PBEsol run on Ir1 Mg1 Zn2 (space group No. 139) finished: incompressibility = 138 GPa
PBEsol run on Ga2 La2 Se3 Te1 (space group No. 6) finished: incompressibility = 63 GPa
r2SCAN run on BeInAlTe2Se2 (space group C2) finished: incompressibility = 41 GPa
PBEsol run on Ba2 Cu1 Ir1 (space group No. 38) finished: incompressibility = 35 GPa
PBEsol run on Ba2 I6 Rb1 Tl1 (space group No. 146) finished: incompressibility = 13 GPa
PBEsol run on Cu1 Hf1 Nb1 Ta1 (space group No. 216) finished: incompressibility = 166 GPa
HSE06 run on Al2 Co1 Y1 Zn1 (space group No. 107) finished: incompressibility = 94 GPa
MACE-MPA-0 (machine-learned potential) run on C1 Ni3 Ta8 (space group No. 89) finished: incompressibility = 237 GPa
MACE-MPA-0 (machine-learned potential) run on ordered Hf0.5Zr1.5P (space group No. 107) finished: incompressibility = 177 GPa
PET-OMat-S (machine-learned potential) run on In2TiO5 (space group Cmcm) finished: incompressibility = 148 GPa
PBEsol run on Ca3BeN2O (space group P4/mmm) finished: incompressibility = 98 GPa
WC run on CuAu-ordered CuInS2 (space group P-4m2) finished: incompressibility = 74 GPa; vs expt.: CuInS2 (chalcopyrite, I-42d): bulk modulus = 71.1 GPa
HSE06 run on Bi3 Sb1 Y4 (space group No. 65) finished: incompressibility = 60 GPa
HSE06 run on As4 Ba1 Na4 Sr3 (space group No. 215) finished: incompressibility = 30 GPa
HSE06 run on As1 Sc2 (space group No. 129) finished: incompressibility = 91 GPa
PBEsol run on Co4 Hf1 Si4 Ta1 (space group No. 65) finished: incompressibility = 219 GPa
PBEsol run on Cu1 Sc2 Zn3 (space group No. 166) finished: incompressibility = 99 GPa
r2SCAN run on ordered GaAs0.2Sb0.8 (space group No. 119) finished: incompressibility = 57 GPa
PET-OMat-S (machine-learned potential) run on Hg1 Mg1 Sn2 Te4 (space group No. 10) finished: incompressibility = 41 GPa
SevenNet-0 (machine-learned potential) run on SrNiSnN (space group P4/nmm) finished: incompressibility = 81 GPa
rVV10 run on Hg1 I4 Sr2 (space group No. 166) finished: incompressibility = 13 GPa
HSE06 run on Br2 K1 Li4 N1 (space group No. 166) finished: incompressibility = 30 GPa
PET-MAD-S 1.6 (machine-learned potential) run on Mg1 Zn2 Zr1 (space group No. 123) finished: incompressibility = 75 GPa
PET-OMAD-S (machine-learned potential) run on Al4 As3 Ga1 N2 (space group No. 160) finished: incompressibility = 87 GPa
r2SCAN run on As2 Ba1 Sb1 (space group No. 12) finished: incompressibility = 35 GPa
SevenNet-0 (machine-learned potential) run on Au1 Nb1 Ti1 (space group No. 129) finished: incompressibility = 151 GPa
MACE-MPA-0 (machine-learned potential) run on YLuAgO2 (space group I4mm) finished: incompressibility = 65 GPa
PET-OMat-S (machine-learned potential) run on BaZnGa (space group P63/mmc) finished: incompressibility = 32 GPa
SevenNet-l3i5 (machine-learned potential) run on Si4 Ti2 V1 W1 (space group No. 25) finished: incompressibility = 169 GPa
PBEsol run on Al1 Ga1 In2 Sb4 (space group No. 6) finished: incompressibility = 47 GPa
PET-OMat-S (machine-learned potential) run on ordered Zr2In0.5Ga0.5 (space group No. 12) finished: incompressibility = 91 GPa
HSE06 run on HfTaRh2 (space group P-1) finished: incompressibility = 218 GPa